Computed values

compound  symmetry  system  functional  result
ordered Co3PdSi0.5Ge1.5  #156  -  PBEsol  formation energy -0.26 eV per atom
TiCr2NbO8  #21  at 1.5 GPa  r²SCAN  magnetic moment 0.42 μB per atom